First-principles data

Ga5P2As3 (Imm2), -2% uniaxial strain along [010] | DFT-PBEsol | longest distance from Ga to its first shell of neighbours 2.436 Å | mean transverse strain 0.452 %
InGa2N3 (No. 36) | DFT-PBEsol | longest distance from Ga to its first shell of neighbours 1.975 Å
Ga2B2N3P (No. 25), at 8 GPa | PBE+D3(BJ) | longest distance from Ga to its first shell of neighbours 1.953 Å | change in volume -8.021 %
Ca5Ga2As6 (Pbam), +1.2% biaxial strain in the (100) plane | DFT-r2SCAN | longest distance from Ga to its first shell of neighbours 2.692 Å | strain normal to the (100) plane -0.480 %
InGaN2 (Cm), +1% uniaxial strain along [010] | DFT-PBE | longest distance from Ga to its first shell of neighbours 2.039 Å | mean transverse strain -0.258 %
InGa2P2As (Imm2), -1.2% uniaxial strain along [100] | DFT-PBEsol | longest distance from Ga to its first shell of neighbours 2.438 Å | mean transverse strain 0.291 %
InGaP2 (No. 8), at 0.5 GPa | DFT-PBEsol | longest distance from Ga to its first shell of neighbours 2.383 Å | change in volume -0.646 %
ScGaSi2O7 (No. 5), at 15 GPa | DFT-PBEsol | longest distance from Ga to its first shell of neighbours 2.006 Å | change in volume -7.841 %
In2GaN3 (No. 8), uniaxial strain ∥ [001]: +2.4% | DFT-PBE | longest distance from Ga to its first shell of neighbours 2.049 Å | mean transverse strain -0.708 %
In2Ga5As2Sb5 (Cm), +0.5% biaxial strain in the (100) plane | DFT-PBEsol | longest distance from Ga to its first shell of neighbours 2.676 Å | strain normal to the (100) plane -0.327 %
Ga2Al2AsP3 (No. 42), uniaxial strain ∥ [010]: +1% | DFT-PBE | longest distance from Ga to its first shell of neighbours 2.468 Å | mean transverse strain -0.232 %
Ga6AlAs6Sb (Cm), -0.8% biaxial strain in the (001) plane | DFT-PBEsol | longest distance from Ga to its first shell of neighbours 2.615 Å | strain normal to the (001) plane 0.628 %
LaNiGa2 (No. 65), uniaxial strain ∥ [010]: +2.4% | DFT-PBE | longest distance from Ga to its first shell of neighbours 2.594 Å | mean transverse strain -0.650 %
Ga3AlO6 (No. 8), uniaxial strain ∥ [001]: +1.5% | DFT-PBE | longest distance from Ga to its first shell of neighbours 2.135 Å | mean transverse strain -0.456 %
GaAlSb2 (No. 8), uniaxial strain ∥ [010]: +3% | DFT-r2SCAN | longest distance from Ga to its first shell of neighbours 2.694 Å | mean transverse strain -0.705 %
GaAl3N4 (No. 8), (001) biaxial strain, ε = -1% | DFT-PBEsol | longest distance from Ga to its first shell of neighbours 1.943 Å | strain normal to the (001) plane 0.710 %